Compound  Symmetry  Case  Theory  Remark  Work function [eV]
Sn2Co2Ca(101) slab  I4/mmm  7.8 Å film  WC  doubtful  3.90